Calculated properties

Calculations on the reaction Co* + Cl* + HI(g) → CoI* + HCl(g) at the added Co atom (originally bonded to 4 Cl) on CoCl₂(101̄4) plus one CoCl₂ unit (1.49 nm² surface cell) with RPBE//r2SCAN+rVV10 (remark: not checked against measurements; its electronic state is in doubt) yield an energy change on ligand uptake of -0.24 eV.
With HSE06 on r2SCAN geometries, we obtain for a Zn atom (bonded to 4 O; 2.02 Å from the defect) at an O vacancy holding one H (charge +1; as H on metal; the missing O was bonded to 2 In and 2 Zn; nearest metals Zn at 2.0 Å, Zn at 2.0 Å, In at 2.2 Å, In at 2.9 Å and Zn at 3.2 Å) in a-InZnO (In:Zn = 1:5) (remark: such values missed their lab check; a learned potential made the glass) a ⁶⁷Zn quadrupolar coupling constant C_Q of 32.1 MHz.